Q: What does HSE06 on r2SCAN geometries give for a Zn atom (bonded to 4 O at 1.93 to 2.02 Å) in amorphous In-Zn-O with In:Zn = 1:5 (defect-free, melt-quenched sample 3) (remark: such values missed their lab check; a learned potential made the glass)?
A: The ⁶⁷Zn NQCC (C_Q) is -15.8 MHz.

Task: estimate the optB88-vdW//rev-vdW-DF2 result for the CH₃F* → CH₃* + F* step on a θ-CuAl₂(101) slab with mixed Al/Cu termination (remark: not checked against measurements).
Answer: reaction energy at infinite separation of the adsorbed species -2.24 eV

Task: estimate the transition-state theory on HSE06-D3(BJ)//r2SCAN+rVV10 result for the reaction O-H* + InMe3 → O-InMe2* + CH4 (first ligand exchange) on hydroxylated wz-ZnO ((10-10)) with surface densities of 3.0 terminal OH, 3.0 bridging OH and 3.0 H₂O per nm² (A = 1.34 nm² per surface cell) (remark: r2SCAN+rVV10 missed its lab check on barriers).
Answer: common logarithm of the barrier-crossing frequency per free site, in s⁻¹, from the gas at 1 Torr and 200 °C 3.9, common logarithm of the barrier-crossing frequency per free site, in s⁻¹, from the gas at 1 Torr and 300 °C 3.2 and common logarithm of the barrier-crossing frequency per free site, in s⁻¹, from the gas at 1 Torr and 400 °C 2.8

Task: estimate the optB88-vdW//rev-vdW-DF2 result for SiHBr₂* dissociation to SiHBr* + Br* over the hexagonal MoSi₂(10-11) surface with Si termination (remark: not checked against measurements; the surface itself rearranges; a bond is so stretched that an adsorbate may be little more than its pieces).
Answer: reaction energy at infinite separation of the adsorbed species -0.59 eV

Q: What does HSE06 on r2SCAN geometries give for an O atom (bonded to 1 In and 2 Zn; 2.98 Å from the defect) at interstitial H (charge -1; as H on metal; nearest metals In at 1.8 Å, Zn at 1.9 Å, Ga at 2.7 Å, Zn at 2.8 Å and In at 3.6 Å) in amorphous In-Ga-Zn-O (In:Ga:Zn = 2:1:2) (remark: such values missed their lab check; a learned potential made the glass; usually not the lowest form at this charge; includes a lasting rearrangement of the glass)?
A: The ¹⁷O quadrupolar coupling constant C_Q is 5.67 MHz.

Task: estimate the HSE06 result for N_O point defect close to the interface of amorphous SiO₂ on amorphous InGaZnO₄ (6.5 Å into the amorphous InGaZnO4 from interface 1, at a site bonded to 1 Ga + 1 In + 1 Zn, Fermi level at the VBM of amorphous InGaZnO4, against N2 molecules and O2 molecules) (remark: one site in one model; includes a wider rearrangement of the stack; a lower state of another sort isn't counted; not converged with the cell's size; an unsure charge correction; not checked against measurements).
Answer: formation energy (q = +5) -6.59 eV

Task: estimate the r2SCAN result for missing O atom with H added, near the boundary of amorphous ZrO₂ on amorphous Al₂O₃ (at a depth of 5.4 Å in amorphous ZrO₂ from interface 1) (remark: one site in one model; a metastable level in HSE06; the glass itself may hold the carrier; includes a wider rearrangement of the stack; its depth differs with its charge; the same calculation in HSE06 missed its lab check).
Answer: (+1/0) charge transition level above the VBM of amorphous ZrO₂ 3.62 eV and (0/-1) charge transition level above the VBM of amorphous ZrO₂ 3.50 eV

Q: What does r2SCAN give for a Zn atom (bonded to 4 O; 3.70 Å from the defect) at interstitial H (charge +1; as a hydroxyl; nearest metals Zn at 2.3 Å, Zn at 2.3 Å, Zn at 2.5 Å, Zn at 2.6 Å and Zn at 2.6 Å) in amorphous Ga-Zn-O with Ga:Zn = 1:5 (remark: not checked against measurements; a learned potential made the glass; without the cell's charged background, about 0.2 eV higher per unit of positive charge; with the core hole its sign may differ)?
A: The Zn 1s binding energy shift in the initial-state approximation, relative to the Zn mean in the pristine film is 0.53 eV and the initial-state chemical shift of the Zn 1s XPS binding energy from the same atom's defect-free value is -0.03 eV.

Task: estimate the PBE0-D4//rev-vdW-DF2 result for solid Mn(C7H11)(PMe3)(CO)2 (C7H11 has SMILES C=C(C)[CH-]C(=C)C) (molecular solid crystallizing in Pnma with 4 formula units in the primitive cell) (remark: the same calculation in rev-vdW-DF2 missed its lab check on differences between like compounds).
Answer: sublimation energy excluding zero-point and thermal contributions 95.3 kJ mol⁻¹, ΔH_sub(298 K) 89.1 kJ mol⁻¹ and static sublimation energy (D4 dispersion term only) 105.9 kJ mol⁻¹

Task: estimate the DD-r2SCAN result for the vacancy–hafnium complex (Vac_Ga–Hf_In) in monoclinic Ga1 In1 O4 Zn1 (space group P2/m) (ordered cation arrangement, at the In site with 6 O nearest neighbours, mean distance 2.19 Å, net magnetization 1 μB in charge state -1 and 0 μB in charge state -2).
Answer: ΔQ (-1/-2) 3.88 amu^½ Å and largest single-atom relaxation between charge states -1 and -2 0.20 angstrom

Task: estimate the rev-vdW-DF2 result for the band of the symmetric C-H stretch of CH3 bonded to Si (3 modes per cell) at the reacting site after the step SiMe3(NMe2) → SiMe3* + NMe2* on bare copper (111) substrate (in-plane cell area of 0.9 nm²) (remark: not checked against measurements; the product may have lower forms).
Answer: per-cell infrared absorption intensity for light polarized normal to the surface 7.4 km/mol

Q: What does r2SCAN give for self-trapped holes (a peroxide at charge +2) in amorphous In-Zn oxide (In:Zn = 5:1) (remark: a learned potential made the glass; not checked against measurements, and a related check on crystals missed)?
A: The standard deviation among valence-band-edge sites of the +2/0 charge-state transition level is 0.24 eV and the σ[ε(+2/0) − E_v] across sites at the VBM is 0.27 eV.

Task: estimate the r2SCAN result for an O atom (neighbours Ga at 1.87 Å (which has 5 O), Ga at 1.90 Å (3 O), Ga at 1.91 Å (3 O); 2.25 Å from the defect) at an O vacancy with one H 2.8 Å away (charge -1; as H on metal; the missing O was bonded to 3 Ga; the metals nearest to the vacant site are Ga at 1.5 Å, Ga at 1.6 Å, Ga at 2.3 Å, Ga at 2.9 Å and Ga at 3.1 Å) in amorphous Ga-Zn-O with Ga:Zn = 5:1 (remark: not checked against measurements; a learned potential made the glass; metals trap two of the electrons; without the cell's charged background, about 0.2 eV higher per unit of positive charge; with the core hole its sign may differ).
Answer: O 1s binding energy shift in the initial-state approximation, relative to the O mean in the pristine film -0.49 eV and initial-state chemical shift of the O 1s XPS binding energy from the same atom's defect-free value -0.45 eV

Q: What does rev-vdW-DF2//r2SCAN+rVV10 give for EtSH adsorbed on AlN(10-10), with one F on each top Al and one H on each top N (coverage 1.08 × 10¹⁴ cm⁻², molecular state) (remark: not checked against measurements)?
A: The energy of adsorption, negative when adsorption is favorable is -0.57 eV.

Task: estimate the HSE06 on r2SCAN geometries result for an O atom (bonded to 1 In and 3 Zn at 2.01 to 2.21 Å) in amorphous In-Ga-Zn-O (In:Ga:Zn = 5:1:6) (defect-free, melt-quenched sample 7) (remark: such values missed their lab check; a learned potential made the glass).
Answer: ¹⁷O quadrupolar coupling constant C_Q -2.07 MHz

Task: estimate the r2SCAN+rVV10//rev-vdW-DF2 result for the reaction HI* → H* + I* on Si-terminated NbSi₂(10-12) precovered with 5.2 I per nm² (in-plane cell area 1.53 nm²) (remark: the same calculation in rev-vdW-DF2 missed its lab check on clean surfaces' barriers; the surface itself rearranges; the saddle is mainly another motion than the bond's breaking).
Answer: activation energy from the adsorbed reactant 0.18 eV, reverse activation energy relative to the separately adsorbed products 1.38 eV and transition-state energy relative to that on the clean surface, both referenced to the gas phase 0.05 eV